crystal & space group & system & experimental value & method & result \\
\hline
Ba2PbO3 & P321 & - & - & r2SCAN+rVV10 & density 7.21 g/cm³; energy above competing phases 108 meV/atom; cohesive energy 4.94 eV/atom \\
tetragonal CaIrSi$_3$ & #107 & - & - & r2SCAN+rVV10 & density 6.12 g/cm³; energy above competing phases -2 meV/atom; cohesive energy 5.52 eV/atom; states at Fermi level 0.37 per eV per atom \\
monoclinic GeWO$_4$ & #13 & - & - & r2SCAN+D4 & density 6.46 g/cm³; energy above competing phases 149 meV/atom \\
anti-Ruddlesden–Popper Ca$_4$As$_2$O & - & - & - & r2SCAN & density 3.42 g/cm³ \\
trigonal SrPb$_2$Cl$_6$ & #157 & - & - & vdW-DF-cx & density 5.24 g/cm³ \\
orthorhombic Ca$_2$Pd$_2$Cd & #71 & - & - & r2SCAN & density 5.95 g/cm³; energy above competing phases -37 meV/atom; cohesive energy 3.36 eV/atom; states at Fermi level 0.40 per eV per atom \\
monoclinic K$_2$YScSe$_4$ & #10 & - & - & r2SCAN+rVV10 & density 4.04 g/cm³; energy above competing phases 10 meV/atom; cohesive energy 4.62 eV/atom \\
triclinic Hg$_7$Sb$_2$OF$_{14}$ & #1 & spin-restricted & - & r2SCAN & density 6.47 g/cm³; cohesive energy 2.74 eV/atom \\
orthorhombic thallous fluoride & #59 & - & TlF (Pbcm): density 8.36 g/cm³ (293 K), cohesive energy 582 kJ/mol (heats of formation) & r2SCAN & density 8.69 g/cm³; energy above competing phases 62 meV/atom; cohesive energy 3.30 eV/atom \\
rhombohedral In$_2$Ta$_4$O$_{11}$ & #167 & - & - & r2SCAN & density 8.75 g/cm³; energy above competing phases 50 meV/atom; cohesive energy 6.68 eV/atom \\
Ca2TiGeO6 & P21/m & - & - & r2SCAN & density 4.58 g/cm³; energy above competing phases 20 meV/atom; cohesive energy 5.95 eV/atom \\
hexagonal K$_4$Po$_3$ & #186 & - & - & r2SCAN+rVV10 & density 4.08 g/cm³; energy above competing phases 84 meV/atom; cohesive energy 2.47 eV/atom \\
monoclinic scandium oxide fluoride & #14 & - & - & vdW-DF3-opt2 & density 3.87 g/cm³; energy above competing phases -42 meV/atom \\
MgSc2O4 & Imma & - & - & r2SCAN & density 3.59 g/cm³; energy above competing phases 74 meV/atom; cohesive energy 6.55 eV/atom \\
trigonal lead niobate & #147 & - & PbNb2O6 (phase not stated): density 6.6 g/cm³ (298 K) & r2SCAN+rVV10 & density 6.31 g/cm³; energy above competing phases 37 meV/atom; cohesive energy 6.36 eV/atom \\
orthorhombic Pb$_2$GeCl$_6$ & #19 & - & - & r2SCAN+rVV10 & density 5.07 g/cm³; energy above competing phases 20 meV/atom; cohesive energy 3.29 eV/atom \\